Calculated properties

Q: What does r²SCAN+rVV10 give for rhombohedral InTlBrCl [R3m, No. 160]?
A: The formation energy is -0.91 eV/atom.

Task: estimate the r²SCAN result for tetragonal Al4Pt3Y2Ge [P-4m2, No. 115].
Answer: formation energy -1.04 eV/atom

Q: What does r²SCAN give for Ce3Ag4Ge4 [Immm]?
A: The formation energy is -0.57 eV/atom.

Q: What does r²SCAN give for orthorhombic Ru2ScY2 [Immm, No. 71]?
A: The formation energy is -0.38 eV/atom.

Task: estimate the r²SCAN result for orthorhombic ReCaO4 [Pbcn, No. 60].
Answer: formation energy -2.36 eV/atom

Q: What does r²SCAN give for orthorhombic Rh8HfSb2 [Immm, No. 71]?
A: The formation energy is -0.43 eV/atom.

Q: What does r²SCAN give for monoclinic SnIn2Rb2O6 [C2/m, No. 12]?
A: The formation energy is -1.82 eV/atom.

Task: estimate the r²SCAN result for orthorhombic SnAgYS4 [Imma, No. 74].
Answer: formation energy -1.08 eV/atom

Q: What does r²SCAN give for tetragonal ZrTlCs2OF5 [I4mm, No. 107]?
A: The formation energy is -3.15 eV/atom.

Q: What does r²SCAN+U give for orthorhombic Ni5GeO10B2 [Pmc2_1, No. 26]?
A: The formation energy is -1.73 eV/atom.

Task: estimate the r²SCAN+rVV10 result for Ca3SbBr3 [Pm-3m].
Answer: formation energy -1.94 eV/atom

Q: What does r²SCAN give for LaRh2Al2 [P4/nmm]?
A: The formation energy is -0.94 eV/atom.

Q: What does r²SCAN give for ZrTiZnIn [P4mm]?
A: The formation energy is -0.29 eV/atom.

Q: What does r²SCAN give for FeAgGa [P4/nmm]?
A: The formation energy is -0.04 eV/atom.

Task: estimate the r²SCAN+rVV10 result for rhombohedral HfSc3K3Te8 [R-3m, No. 166].
Answer: formation energy -1.38 eV/atom

Task: estimate the r²SCAN result for monoclinic Ti4PS5 [C2/m, No. 12].
Answer: formation energy -1.47 eV/atom

Q: What does r²SCAN give for orthorhombic Ga4Pd2CaSr [Amm2, No. 38]?
A: The formation energy is -0.67 eV/atom.

Q: What does r²SCAN+rVV10 give for trigonal Hf8CaS16 [P-3m1, No. 164]?
A: The formation energy is -1.85 eV/atom.

Q: What does r²SCAN give for orthorhombic SiO2 [Ama2, No. 40]?
A: The formation energy is -3.01 eV/atom.
As measured, SiO2 (cristobalite) has a formation enthalpy of -3.142 eV/atom (298 K, marked uncertain).

Task: estimate the r²SCAN result for tetragonal Cu3Pt4Hf [I4/mmm, No. 139].
Answer: formation energy -0.58 eV/atom

Task: estimate the r²SCAN+rVV10 result for AuSbP2F12 [P21/c].
Answer: formation energy -2.43 eV/atom

Q: What does r²SCAN+rVV10 give for Ta2Te3S [P-1]?
A: The formation energy is -0.59 eV/atom.

Q: What does r²SCAN+rVV10 give for tetragonal La2CaSbN [P4/mmm, No. 123]?
A: The formation energy is -1.24 eV/atom.

Task: estimate the r²SCAN result for orthorhombic InPd2Sr [Pmmn, No. 59].
Answer: formation energy -0.70 eV/atom